DFT results

compound  symmetry  theory  remark  bulk modulus B$_{0}$ [GPa]
Ta$_{8}$Pt  Fmmm  EAM (force field)  -  189
HfZn$_{3}$Al$_{3}$  R-3m  r2SCAN  -  89
LaSc2NO2  P-3m1  PBEsol  -  177
CoNiCu$_{2}$  C2/m  EAM (force field)  -  135
Sc2SbSe  C2/m  PBEsol  -  79
Cd$_{3}$Hg$_{2}$STe$_{4}$  P1  Stillinger-Weber (force field)  -  45
Co5GaC2  Immm  PBEsol  not the ground state  257
Al$_{2}$Si$_{2}$S$_{3}$O$_{3}$  P1  HSE06  -  106
ScCu$_{2}$AlGa$_{2}$  Cccm  PET-OMat-S (machine-learned potential)  -  96
Zr$_{12}$Ir$_{2}$TeSe$_{3}$  P-6  PET-OMat-S (machine-learned potential)  -  113
BaCoGa6  P4/mmm  HSE06  -  71
CsCa$_{2}$O$_{6}$I  R3  PBEsol  -  72
Co$_{5}$NiCu  R3m  EAM (force field)  -  167
CoPSe  Pbca  r2SCAN  -  138
Co$_{4}$Pd$_{3}$Ni$_{3}$  P3m1  SevenNet-l3i5 (machine-learned potential)  -  195
cubic CdO$_{2}$  Pa-3  MACE-MPA-0 (machine-learned potential)  -  109
Co$_{3}$Ni$_{8}$  C2/m  PET-OMat-S (machine-learned potential)  -  194
Ga$_{2}$GeSe  I-42d  SevenNet-0 (machine-learned potential)  -  37
RhCo4Ga5  P4/mmm  PBEsol  -  202
ScMnRuSi$_{2}$  I-4m2  PET-OMat-S (machine-learned potential)  -  146
W$_{2}$Al  P-3m1  PBEsol  -  244
SrY$_{2}$S$_{3}$  P-3m1  SevenNet-l3i5 (machine-learned potential)  -  75
ZrSi2  P21/m  PBEsol  -  135
CdHg$_{2}$S$_{3}$  Cmc2$_{1}$  PBEsol  -  60